Computed values

- Ti6RuAlC4 (P-6m2), neutral missing titanium atom (V_{Ti}) (site 3 of 3), 48 atoms per supercell, pure elements as reference: PET-OMAD-S (machine-learned potential) formation energy 7.7 eV
- In2AsSb (P4/nmm): DFT (LDA) (remark: doubtful) density of states within about 0.2 eV of the Fermi level 0.346 states/eV per atom
- Zr2N2Te (P-3m1): HISS volume 16 Å³ per atom
- HfZr2NbN4 (P4/mmm), sodium substitutional on zirconium (Na_{Zr}), 1/8 substitution: DFT-r2SCAN density of states within about 0.4 eV of the Fermi level 0.317 states/eV per atom